Calculated properties

Task: estimate the HSE06 result for C15 PuAl₂ (remark: not the ground state).
Answer: density of states within about 0.2 eV of the Fermi energy 0.627 states/eV per atom, spin polarization near E_F 56.92 % and maximum site-projected spin moment 5.267 μ_B

Task: estimate the r2SCAN result for tetragonal Fe₂NiPd (space group #123).
Answer: magnetic moment 1.8 Bohr magnetons per atom